Computed values

InCuO2 (P3m1), biaxial ε_∥ = -0.75%, (0001) plane by PBE → density of states within about 0.2 eV of the Fermi level 0.449 states/eV per atom, mean Fermi velocity 1.861 10⁵ m/s, energy relative to the unstrained cell 0.873 meV/atom, mean in-plane stress, positive in tension -1.310 GPa